Calculated properties

crystal & symmetry & theory & result \\
\hline
Cr2 Li1 Se4 & P2/m, no. 10 & r2SCAN & volume magnetization μ$_{0M}$ 0.43 T; degree of spin polarisation at the Fermi energy 66 % \\
As3 Cl2 Ge1 La6 & C2/m, no. 12 & r2SCAN+rVV10 & reflectivity at 450 nm 30 %; reflectivity at 550 nm 24 %; reflectivity at 633 nm 25 %; reflectivity at 650 nm 25 % \\
Ga2 Ni5 Sb1 & I4/mmm, no. 139 & r2SCAN & total spin magnetic moment with spin-orbit coupling 0.44 μB per formula unit \\
antiperovskite Mn3IrN & Pm-3m & r2SCAN & average atomic basin volume of manganese from Bader analysis 9.7 Å^3; average atomic basin volume of iridium from Bader analysis 22.4 Å^3; average atomic basin volume of nitrogen from Bader analysis 9.1 Å^3 \\
Ge3 La1 Pt6 Si1 & P$\bar{6}$m2, no. 187 & r2SCAN & minimum Pt–Ge interatomic distance 2.47 Å; minimum Pt–Si interatomic distance 2.48 Å; minimum La–Ge interatomic distance 3.15 Å \\
NdCuIn & P-62m & r2SCAN & Bader partial charge averaged over Nd sites 1.37 e; Bader partial charge averaged over Cu sites -0.90 e; Bader partial charge averaged over In sites -0.47 e \\
Bi4 Fe1 S7 & C2/m, no. 12 & r2SCAN & C11 66.2 GPa; C12 28.1 GPa; C13 21.4 GPa; C22 97.4 GPa; C23 15.7 GPa; C33 58.3 GPa \\
Al4 Co3 Rh1 & P4/mmm, no. 123 & r2SCAN & volume magnetization μ$_{0M}$ 0.033 T; degree of spin polarisation at the Fermi energy 17 % \\